HSE run on H-containing P_Si complex near the SiO2/Si(001) interface (model no. 3), depth in Si = 7.7 Å, relative to interface 1 (remark: one site in one model; the passivant doesn't stay bonded at the defect; not checked against measurements) finished: hydrogen binding energy relative to its interstitial position 8.3 Å into the silicon (Fermi energy at the centre of the Si band gap, positive if favourable) = 0.29 eV, H binding energy referenced to an interstitial site 8.3 Å inside the Si (Fermi energy at the CBM of Si, positive if favorable) = 0.63 eV